* SiO2/4H-SiC structure (polar faces) after nitridation, interstitial H (charge +1; 4.5 Å into the 4H-SiC from the interface at the Si face (0001) of 4H-SiC; nearest its centre are H at 0.0 Å, C at 1.1 Å and Si at 1.8 Å) in a stack: PBEsol on HSE06 geometries (remark: atoms' shifts narrowly missed their lab check; one small model of the interface) initial-state C 1s binding-energy shift caused by the defect (one atom 2.5 Å from the defect's centre) 0.58 eV, initial-state Si 2p binding-energy shift caused by the defect (one atom 2.5 Å from the defect's centre) 0.45 eV, initial-state Si 2p binding-energy shift caused by the defect (one atom 2.6 Å from the defect's centre) 0.44 eV, initial-state Si 2p binding-energy shift caused by the defect (one atom 2.8 Å from the defect's centre) 0.39 eV, initial-state Si 2p binding-energy shift caused by the defect (one atom 3.0 Å from the defect's centre) 1.05 eV, initial-state C 1s binding-energy shift caused by the defect (one atom 3.1 Å from the defect's centre) 0.37 eV